Compound; Space group; Case; Functional; Result
Li3As; Fm-3m; (110) surface, 19.5 Å film; GGA-PBE; "mean nearest-neighbour distance 2.604 angstrom; film thickness measured between the outermost atomic centers 17.72 angstrom; shortest interatomic distance d_min 2.506 angstrom"
MoSSe; Cm, No. 8; nanosheet, 2 ML; r²SCAN+D3(BJ); "mean nearest-neighbour distance 2.440 angstrom; z_max − z_min of the atomic positions 9.747 angstrom; average spacing between adjacent layers 6.396 angstrom"